Simulation summary

Formula, Space group, System, Functional, Largest atomic shift in the host crystal [Å]
zirconium disulfide, P3̄m1, "Cuᵢ⁰, under -4.5% of biaxial strain in the (0001) plane, 27-atom cell", PBE+D3(BJ), 0.119
ordered TaSi₀.₅Ge₀.₅, Imm2, "Siᵢ⁰, 32-atom cell", PBE, 0.992
In5AlAs6, Cm, "neutral Al interstitial, 36-atom cell", PBEsol, 0.115
Hf6C5, C2/m, "neutral H interstitial, 33-atom cell", r2SCAN, 0.024